DFT results

Calculations on NaLaTa₂O₆ in P4/mmm (-2% isotropic strain within the (110) plane) with PBE yield a density of states within about 0.2 eV of the Fermi level of 0.241 states/eV per atom.
Calculations on CoAuSi₂As₂ in R3m with PBE yield a density of states within about 0.2 eV of the Fermi level of 0.587 states/eV per atom.
With PBE, we obtain for CoNi₂Cu in P2/m ((010) in-plane biaxial strain of -3.6%, no out-of-plane cell relaxation) a density of states within about 0.2 eV of the Fermi level of 1.214 states/eV per atom, a mean Fermi velocity of 2.452 10⁵ m/s, a spin polarisation near the Fermi level of -70.62 % and a largest spin moment on one atom of 1.548 μB.
With r2SCAN, we obtain for B2 IrAl in Pm-3m (at 2 GPa) (remark: doubtful) a density of states within about 0.2 eV of the Fermi level of 0.202 states/eV per atom.
Calculations on ThCr2Si2-type BaCo₂As₂ with PBE yield a density of states within about 0.2 eV of the Fermi level of 0.734 states/eV per atom, a spin polarisation near the Fermi level of 29.26 % and a largest spin moment on one atom of 0.488 μB.
With SCAN, we obtain for GaBNP in P3m1 (pressure: 4 GPa) a density of states within about 0.2 eV of the Fermi level of 0.151 states/eV per atom and a mean Fermi velocity of 12.21 10⁵ m/s.
Calculations on LaFe₂Ge₂ in I4/mmm with LDA yield a density of states within about 0.2 eV of the Fermi level of 0.776 states/eV per atom.
With vdW-DF-cx, we obtain for WReS4 in P-6m2 a density of states within about 0.2 eV of the Fermi level of 0.626 states/eV per atom and a largest spin moment on one atom of 0.000 μB.
Calculations on TiCoNiAl in P4mm with r2SCAN yield a density of states within about 0.2 eV of the Fermi level of 0.442 states/eV per atom, a mean Fermi velocity of 4.242 10⁵ m/s, a spin polarisation near the Fermi level of 38.09 % and a largest spin moment on one atom of 1.254 μB.
With PBEsol, we obtain for BaSrPt2As2 in P-3m1 (-3% uniaxial strain along [11-20], other dimensions held) a density of states within about 0.2 eV of the Fermi level of 0.605 states/eV per atom, an energy relative to the unstrained cell of 11.60 meV/atom and a uniaxial stress, positive in tension of -5.101 GPa.
With r2SCAN, we obtain for ε-tantalum(III) nitride in P6̄2m a density of states within about 0.2 eV of the Fermi level of 0.087 states/eV per atom.
Calculations on Co₃Ni₃PdZn in P4mm with PBEsol yield a density of states within about 0.2 eV of the Fermi level of 1.190 states/eV per atom, a spin polarisation near the Fermi level of -72.79 % and a largest spin moment on one atom of 1.743 μB.
With r2SCAN, we obtain for ZrHfN₂ in P4/mmm a density of states within about 0.2 eV of the Fermi level of 0.297 states/eV per atom and a mean Fermi velocity of 10.58 10⁵ m/s.
With LDA, we obtain for Ag₂CuAl in P3m1 (under uniaxial strain of +1.6% in the [112̄0] direction) a density of states within about 0.2 eV of the Fermi level of 0.212 states/eV per atom.
Calculations on AgAl₃ in I4/mmm with PBEsol yield a density of states within about 0.2 eV of the Fermi level of 0.329 states/eV per atom, a mean Fermi velocity of 13.33 10⁵ m/s, a Drude plasma energy (mean over directions) of 10.16 eV, a Drude plasma energy (in the basal plane) of 10.33 eV, a Drude plasma energy (along c) of 9.815 eV and a resistivity times mean free path, ρλ (mean over directions) of 6.714 10⁻¹⁶ Ω m².
With PBE, we obtain for a sheet of SnTa2S4Se2 a density of states within about 0.2 eV of the Fermi level of 0.249 states/eV per atom.
Calculations on fluorite-type PtAl2 in Fm-3m with LDA yield a density of states within about 0.2 eV of the Fermi level of 0.389 states/eV per atom and a mean Fermi velocity of 9.973 10⁵ m/s.
Calculations on Fe₂Ni in I4/mmm (input structure in space group I4/mmm) with WC yield a density of states within about 0.2 eV of the Fermi level of 0.765 states/eV per atom, a mean Fermi velocity of 3.737 10⁵ m/s, a spin polarisation near the Fermi level of -34.24 % and a largest spin moment on one atom of 2.513 μB.
With PBE, we obtain for Ti₃Nb₂N₅ in R3̄m (-3.6% isotropic strain within the (101̄0) plane) a density of states within about 0.2 eV of the Fermi level of 0.416 states/eV per atom, an energy relative to the unstrained cell of 47.64 meV/atom and a mean in-plane stress, positive in tension of -21.25 GPa.
Calculations on CaCuP in P6₃/mmc (with the lattice vectors of SrCuP) with PBEsol yield a density of states within about 0.2 eV of the Fermi level of 0.169 states/eV per atom.
Calculations on MnFePtPd₅ in Pmmm (with the lattice vectors of MnFePtNi₅) with PBE (remark: doubtful) yield a density of states within about 0.2 eV of the Fermi level of 1.715 states/eV per atom.
With PBE, we obtain for bismuth iron oxide in R3m a density of states within about 0.2 eV of the Fermi level of 0.527 states/eV per atom, a spin polarisation near the Fermi level of -57.01 % and a largest spin moment on one atom of 2.689 μB. Experimentally, BiFeO3 (perovskite, R3c) has an ordered moment of 3.7 μB (for Fe, neutron diffraction).
Calculations on β-NiZn in Pm3̄m (under uniaxial strain of -2.4% in the [001] direction) with r2SCAN yield a density of states within about 0.2 eV of the Fermi level of 0.513 states/eV per atom, a mean Fermi velocity of 5.187 10⁵ m/s and a uniaxial stress, positive in tension of 0.264 GPa.
With PBEsol, we obtain for LiFeAs in P4/nmm (+0.5% uniaxial strain along [001]) a density of states within about 0.2 eV of the Fermi level of 0.615 states/eV per atom, a spin polarisation near the Fermi level of -39.43 %, a largest spin moment on one atom of 0.342 μB, an energy relative to the unstrained cell of 0.071 meV/atom and a uniaxial stress, positive in tension of 0.403 GPa.
With PBE+D3(BJ), we obtain for PbAl₂TiO₆ in P3̄m1 a density of states within about 0.2 eV of the Fermi level of 0.410 states/eV per atom, a spin polarisation near the Fermi level of 50.14 % and a largest spin moment on one atom of 0.249 μB.
Calculations on InAlAsSb in R3m with PBE (remark: doubtful) yield a density of states within about 0.2 eV of the Fermi level of 0.034 states/eV per atom.
Calculations on Ni₆GaSn in P6̄m2 ((0001) in-plane biaxial strain of +3.6%, no out-of-plane cell relaxation) with PBEsol (remark: doubtful) yield a density of states within about 0.2 eV of the Fermi level of 0.862 states/eV per atom.
Calculations on HfTi3Si3Ge in Pm (+1.2% biaxial strain in the (010) plane) with rSCAN yield a density of states within about 0.2 eV of the Fermi level of 0.287 states/eV per atom, an energy relative to the unstrained cell of 3.557 meV/atom and a mean in-plane stress, positive in tension of 3.136 GPa.
Calculations on TiNbCu₄ in F4̄3m with LDA yield a density of states within about 0.2 eV of the Fermi level of 1.645 states/eV per atom.
Calculations on CoNiSe₂ in P3̄m1 ((0001) in-plane biaxial strain of +2%, no out-of-plane cell relaxation) with WC yield a density of states within about 0.2 eV of the Fermi level of 0.870 states/eV per atom and a mean Fermi velocity of 3.225 10⁵ m/s.
With optB88-vdW, we obtain for WReS2Se2 in P3m1 a density of states within about 0.2 eV of the Fermi level of 0.622 states/eV per atom.
Calculations on Fe₆Ga₂C in P4/mmm ((100) in-plane biaxial strain of -3.6%, no out-of-plane cell relaxation) with LDA yield a density of states within about 0.2 eV of the Fermi level of 0.978 states/eV per atom, a spin polarisation near the Fermi level of -28.96 % and a largest spin moment on one atom of 2.091 μB.